Compound & Space group & Theory & E$_{form}$ [eV atom⁻¹] \\
\hline
thorium diarsenide & P4/nmm, no. 129 & r2SCAN+rVV10 & -1.2 \\
CsLuTe$_2$ & R$\bar{3}$m, no. 166 & r²SCAN & -1.6 \\
BaPbZr$_2$O$_6$ & R3, no. 146 & r²SCAN & -3.1 \\
TiNbAl2 & P4/mmm & r²SCAN & -0.4 \\
PtCu2Bi & F-43m & GGA-PBEsol & 0.1 \\
Ca2AsH & P4/nmm & HSE06 & -1.0 \\
La$_2$ThO$_4$I$_2$ & I4/mmm, no. 139 & r2SCAN+D4 & -3.5 \\
BaSrSeS & R3m, no. 160 & HSE06 & -2.3 \\